Calculated properties

At the PBEsol + Landauer transport level, W at the (11-23)[1-100] symmetric tilt grain boundary in hcp Ru (substituting for Ru, 3.63 solute atoms per nm²) (remark: the same calculation in r2SCAN missed its lab check on pure metals' clean boundaries; may not be converged) shows a specific resistance added to the clean boundary's of 0.023 fΩ m², a specific resistance of 0.671 fΩ m², a mean electron reflection probability of 53.7 % and a Landauer conductance per area of 0.8011 ×10¹⁵ S/m². According to hybrid DFT (HSE06), an N vacancy near the interface of SiO₂ on Si₃N₄ (0.7 Å deep in amorphous Si₃N₄ measured from interface 1, site bonded to 3 Si atoms, Fermi level at its own VBM, N₂ molecules as reservoir) (remark: one site in one model; the defect moves or rebonds away from this site; not checked against measurements) has a formation energy (charge +1) of 1.21 eV. At the PBEsol ΔSCF on r2SCAN+rVV10 geometries level, a C atom (bonded to 3 H and N; one of 8 alike) of intact adsorbed Hf(NMe2)4 on Mo(110)-(2×1)-O (θ = 1/2, 3-fold hollow sites) (coverage 0.89 × 10¹⁴ cm⁻²) (remark: its lab check passed, but had no case like this; partly dissociated, with a bond stretched by over 18%; at best metastable, as a reacted form is lower; the hole is probably overscreened in this small cell; a charge-transfer final state, so the main line may lie higher) shows a core-level C 1s binding energy (from the Fermi level, calibrated to one measured line) of 286.12 eV. According to HISS, defect complex of an oxygen vacancy and an added nitrogen atom near the a-HfO₂/a-InGaZn₄O₇ heterointerface (z = 1.0 Å into amorphous HfO₂, with z = 0 at interface 1) (remark: one site in one model; the defect moves or rebonds away from this site; a lower structure may be missing; includes a wider rearrangement of the stack; not checked against measurements) has a binding energy (positive if bound) relative to a free N atom (charge +2 before and after) of 1.37 eV. At the r2SCAN+rVV10 level, an unsupported (011) nanosheet comprising 4 cationic layers of m-HfO₂ (P21/c) (no adsorbates) (remark: not checked against measurements) shows a mean bond length in cation layer 1 (counted from the surface, mean of both faces) of 2.060 Å and a mean bond length in cation layer 2 (counted from the surface, mean of both faces) of 2.113 Å. According to HSE06-D3(BJ)//r2SCAN+rVV10, the etch step (*O)2SiF2 + HF(g) + H2O(g) → (*O)SiF3 + *OH + H2O(g) (HF breaking the Si-O back bond, with H2O as the proton's relay) on amorphous SiO2 with 4.1 OH per nm² (at a site where one Si atom starts bonded to F at 1.58, F at 1.58, O at 1.59, O at 1.61 Å, 1.45 nm² cell) (remark: r2SCAN+rVV10 missed its lab check on barriers; one patch of a glass that a learned potential made; one site of one small amorphous model; the reference surface relaxed to a lower form; the surface is metastable, as it has a lower form) has an activation barrier (from the adsorbed state) of 0.77 eV, a transition-state energy (relative to the separated reactants) of -0.44 eV and a reverse barrier (from an intermediate) of 0.73 eV. According to hybrid DFT (HSE06), a Fe dopant on a Si site in β-silicon nitride in #176 (charge -1, spin 5/2, about Cs symmetry, nucleus: Fe with 4 N at 1.89 to 1.90 Å, part of the defect and with the most spin) has a net spin on the atom (in its Voronoi cell) of 4.103 electrons, a net s spin on the atom (in its PAW sphere) of 0.017 electrons, a net p spin on the atom (in its PAW sphere) of 0.096 electrons and a net d spin on the atom (in its PAW sphere) of 3.913 electrons. At the LAK on r2SCAN geometries level, an In atom (bonded to 5 O at 2.05 to 2.23 Å) in a-In-Zn-O (cation ratio In:Zn = 1:2) (quenched, defect-free, sample ID 1) (remark: such values missed their lab check, which had only other elements; a learned potential made the glass) shows a quadrupole coupling C_Q of ¹¹⁵In of 115 MHz.